First-principles data

With DFT-r2SCAN, we obtain for BiLa<sub>3</sub>O<sub>3</sub> in C2/m, monoclinic a formation energy per atom of -3.0 eV per atom. With DFT (LDA), we obtain for Zr<sub>2</sub>TaGe<sub>6</sub> in C222, orthorhombic (remark: doubtful: it includes the strain energy of another functional's geometry) a formation energy per atom of -0.5 eV per atom. Calculations on InTa<sub>3</sub> in P4/mmm, tetragonal with RPA@r²SCAN yield a formation energy per atom of 0.0 eV per atom. Calculations on Al<sub>4</sub>Ni<sub>2</sub>IrRh in Pmm2, orthorhombic with MS-B86bl yield a formation energy per atom of -0.9 eV per atom. Calculations on Al<sub>2</sub>ScSi in I-4m2, tetragonal with DFT-HSE06 (remark: doubtful: it includes the strain energy of another functional's geometry) yield a formation energy per atom of -0.4 eV per atom. Calculations on BiAg<sub>3</sub> in Pmmn, orthorhombic with DFT-r2SCAN yield a formation energy per atom of 0.1 eV per atom. Calculations on Mg<sub>3</sub>Hg<sub>2</sub>S<sub>5</sub> in R3m, rhombohedral with DFT-r2SCAN yield a formation energy per atom of -1.1 eV per atom. With PET-OMat-S (machine-learned potential), we obtain for TaNb<sub>2</sub>MoC<sub>4</sub> in Pmm2, orthorhombic a formation energy per atom of -0.4 eV per atom. Calculations on AlIn<sub>3</sub>P<sub>2</sub>As<sub>2</sub> in Amm2, orthorhombic with DFT-r2SCAN yield a formation energy per atom of -0.4 eV per atom. With DFT (LDA), we obtain for Cd<sub>2</sub>MgS<sub>2</sub>Te in P3m1, trigonal a formation energy per atom of -0.8 eV per atom. With SOGGA, we obtain for Cu<sub>5</sub>Ca in F-43m, cubic a formation energy per atom of 0.0 eV per atom. With r²SCAN-L, we obtain for InPdHf in P6<sub>3</sub>/mmc, hexagonal (remark: doubtful: it includes the strain energy of another functional's geometry) a formation energy per atom of -0.5 eV per atom. With AM05, we obtain for Zn<sub>2</sub>AgCu<sub>2</sub>Ca in P-3m1, trigonal a formation energy per atom of -0.1 eV per atom. Calculations on Pb<sub>3</sub>TeSe<sub>8</sub> in R-3m, rhombohedral with DFT (LDA) (remark: doubtful: it includes the strain energy of another functional's geometry) yield a formation energy per atom of 0.0 eV per atom. With PBEsol+D3(BJ), we obtain for InGaPSb in Cc (remark: doubtful: it includes the strain energy of another functional's geometry) a formation energy per atom of -0.1 eV per atom. With rVV10, we obtain for I<sub>3</sub>BrCl<sub>4</sub> in Pm, monoclinic a formation energy per atom of -0.4 eV per atom. Calculations on BiBa<sub>4</sub>P<sub>3</sub>O<sub>10</sub> in P1, triclinic with SevenNet-0+D3(BJ) (machine-learned potential) yield a formation energy per atom of -2.4 eV per atom. Calculations on WNbS<sub>4</sub> in Amm2, orthorhombic with BEEF-vdW yield a formation energy per atom of -0.9 eV per atom. With mBEEF, we obtain for ScAgTe<sub>2</sub> in P-4m2, tetragonal a formation energy per atom of -0.8 eV per atom. Calculations on LaBaO<sub>2</sub>Cl in P4mm, tetragonal with DFT-r2SCAN yield a formation energy per atom of -3.3 eV per atom. With PET-MAD-S 1.6 (machine-learned potential), we obtain for LaCaNaCl<sub>6</sub> in P3, trigonal a formation energy per atom of -2.6 eV per atom. Calculations on Y<sub>3</sub>La<sub>5</sub>Mg<sub>4</sub> in I4/mmm, tetragonal with DFT (LDA) (remark: doubtful: it includes the strain energy of another functional's geometry) yield a formation energy per atom of 0.0 eV per atom. Calculations on α-tin(II) selenide with BEEF-vdW yield a formation energy per atom of -0.5 eV per atom. As measured, it has a formation enthalpy of -94.1 kJ/mol (298 K). Calculations on BaCaTe2 in R3m with DFT (LDA) (remark: doubtful: it includes the strain energy of another functional's geometry) yield a formation energy per atom of -1.6 eV per atom. Calculations on ZnNaRbS<sub>2</sub> in C2/c, monoclinic with DFT (LDA) (remark: doubtful: it includes the strain energy of another functional's geometry) yield a formation energy per atom of -1.1 eV per atom. Calculations on strontium metavanadate in C2/m, monoclinic with GAM yield a formation energy per atom of -2.2 eV per atom. Calculations on MoGeP in P4/nmm, tetragonal with DFT-HSE06 yield a formation energy per atom of -0.1 eV per atom. With PET-OMat-S (machine-learned potential), we obtain for AlAuHf in P-6m2, hexagonal a formation energy per atom of -0.6 eV per atom. Calculations on NbTiZrN<sub>3</sub> in P312, trigonal with PET-OMat-S (machine-learned potential) yield a formation energy per atom of -1.3 eV per atom. With SCAN, we obtain for WInN<sub>3</sub> in R3c, rhombohedral (remark: doubtful: it includes the strain energy of another functional's geometry) a formation energy per atom of -0.1 eV per atom. Calculations on CoVGe in F-43m, cubic with RPA@r²SCAN yield a formation energy per atom of -0.4 eV per atom. Calculations on Ga<sub>5</sub>N<sub>2</sub>Sb<sub>3</sub> in Imm2, orthorhombic with r²SCAN+SOC (remark: doubtful: it includes the strain energy of another functional's geometry) yield a formation energy per atom of -0.1 eV per atom.